Calculations on the O–As complex (OC–AsSi) in 4H-carborundum [P6$_{3}$mc] (4H polytype, charge +2, spin 1/2, on the hexagonal site of C and the quasi-cubic site of Si, about Cs symmetry, nucleus: C with 4 Si at 1.86 to 1.90 Å, 4.62 Å from the atom with the most spin, mean of 2 alike) with r2SCAN on HSE06 geometries (remark: in a test radical the isotropic part was over 25% off the all-electron value) yield an isotropic ¹³C hyperfine coupling a of 14.1 MHz and an axial ¹³C hyperfine coupling b (A∥ = a + 2b) of 1.97 MHz.